LiAl2TaW2N6 in No. 63 | DFT-r2SCAN | crystallographic density D_x: 10.49 g cm⁻³ | energy relative to the most stable decomposition products: 27 meV/atom | atomization energy per atom: 6.28 eV per atom
NiIrIn3 in No. 11 | DFT-PBEsol | crystallographic density D_x: 10.78 g cm⁻³ | energy relative to the most stable decomposition products: 27 meV/atom | Fermi-level density of states: 0.45 per eV per atom